Computed values

At the r²SCAN+rVV10 level, the reaction Zn-O + H2O → Zn-OH + H-O of one molecule with one Zn-O bond in amorphous ZnSnO$_{3}$ network (at one 2.06 Å bond picked as typical, with the attacked Zn bonded to 5 O, and the leaving O to 2 Sn and 2 Zn at angles of 104°, 109° and 110° to the bond, in the product) (remark: a learned potential made the glass; other bonds change too) shows a QTAIM charge of the attacked Zn center of 1.31 e, an atoms-in-molecules (AIM) net charge of the leaving oxygen of -1.27 e, a partial charge (Bader) on the molecule's O of -1.27 e and a Bader charge on the transferred H atom of 0.63 e.